Computed values

transition-state theory on optB88-vdW//r2SCAN+rVV10 (no better than guessing on published processes) gives the initial uptake of RuO4 after the inhibitor thiophene (100 Pa; a layer with a one-molecule gap in each cell wherever it stays) on uncovered Ru(0001) compared with a SiOCH surrogate, methylated amorphous SiO2 carrying 2.8 Si-bound CH3 and 1.4 OH per nm² (precursor supplied at 10 Pa) (remark: r2SCAN+rVV10 missed its lab check on sticking probabilities; first steps on ideal surfaces, not a film's selectivity; one patch of a glass that a learned potential made; the slab may have a lower form; this approach missed its lab check on selectivity; uptake on Ru(0001) may be too high; uptake on SiOCH may be too low) a log10(R_Ru(0001)/R_SiOCH) for uptake at 150 °C of 12.0, a log10(R_Ru(0001)/R_SiOCH) for uptake at 250 °C of 10.5 and a log10(R_Ru(0001)/R_SiOCH) for uptake at 350 °C of 9.5.